{"compound": "calcium titanium ruthenium oxide Ca2TiRuO6", "space_group": "P4/mmm", "method": "PET-OMat-S (machine-learned potential)", "elastic stiffness constant C44 [GPa]": 64.69, "ν (Hill average)": 0.303, "longitudinal sound velocity vl (polycrystalline) [km/s]": 7.815, "transverse acoustic velocity vT in polycrystalline form [km/s]": 4.156, "Debye characteristic temperature from elastic data [K]": 606.9}